Formula  Space group  System  Functional  Remark  Result
CaZnO2  Pnma  -  r²SCAN  -  atomic volume 11.9 Å³/atom
In$_2$Rh  Fddd, no. 70  -  PBEsol  -  density ρ 9.50 g/cm³; density of states at the Fermi level 0.51 per eV per atom
Ruddlesden–Popper TiNdNaO$_4$  P4/nmm, no. 129  -  r²SCAN  -  atomic volume 12.9 Å³/atom
Cu$_2$Tl$_2$SiS$_4$  C2/c, no. 15  -  HSE06  -  theoretical band-gap energy 2.40 eV
Al$_2$SeS  R3m, no. 160  -  optB88-vdW  -  E$_{form}$ -0.92 eV atom⁻¹
W Σ5(310) with O  -  -  Ours   (PBE)  -  W$_{sep}$ 4.01 J m-2; segregation energy E$_{seg}$ of the most weakly bound solute atom -2.79 eV; excess free volume per unit boundary area 0.477 Å
AlN: AlN with 1 C and 3 O added, and 1 Al and 2 N removed, in charge state −1, structure 77b967  -  -  Ours   (PBEsol)  -  relative energy (starting structure = 0) -2.37 eV
WS$_2$:Nb (8% WSe$_2$, [Nb] = 10^20.7 cm⁻³, growth temperature 650 °C, anion share 0.75)  -  -  Ours   (r²SCAN)  -  common logarithm of the number of holes per cubic centimeter 20.70; acceptor binding energy 0.108 eV; μ − μ$_{sat}$ 0.0961 eV
Nb6Mo3O18(SeO3)4(SeO4)2  Cm  -  HSE06+D3  -  E$_{form}$ -1.67 eV atom⁻¹
AcCaGe$_3$  Cmcm, no. 63  -  r²SCAN  -  atomic volume 25.7 Å³/atom
K$_2$SbF$_5$ (potassium pentafluoroantimonate)  Cmcm, no. 63  -  r²SCAN  -  theoretical minimum direct band gap 5.44 eV
4H polytype of SiC containing 10^17.9 Al dopant atoms/cm³ after growth at 1200 °C in a 10^−1 bar hydrogen ambient with anion share 1  -  -  VASP (PBEsol)  hydrogen from H2 or its compound with the anion, whichever gives it the lower chemical potential; an upper limit  log₁₀ of the charge carried by compensating defects in e per cm³ 12
Li$_3$SO$_4$Br  P6$_3$mc, no. 186  element: Li, temperature: 600, vacancies: 2  PET-MAD, by classical dynamics  -  log10 Li self-diffusivity (or upper limit) in MD simulations with a universal machine-learned force field at T = 600 K and 2% Li-site vacancy concentration -6.27 cm²/s; log₁₀ of the MD-simulated 600 K Li ionic conductivity σ (Li vacancy fraction 2%, universal MLIP, may be an upper limit) -1.27 S/cm
Si in Al at 265 °C and −1.5 GPa  -  -  PBEsol barriers and modes in the five-frequency model  positive pressure is hydrostatic tension  log₁₀ D$_{solute}$ (cm²/s) -15.33
surface of H$_2$N–Si–CH$_2$–Si(O)(O)–F dimers strained by +1.5%  -  -  Quantum ESPRESSO (PBE, equivalent core)  -  O 1s binding energy shift 0.02 eV; shift in 2p binding energy of the Si atom on the right 3.77 eV
Hg knocked out of GaP at +1.5% strain  -  -  Ours   (PBE, frozen lattice)  -  E$_d$ 9.16 eV; incident-electron energy threshold for knock-on damage 546 keV; Frenkel defect energy 7.57 eV; return barrier E$_b$ 1.59 eV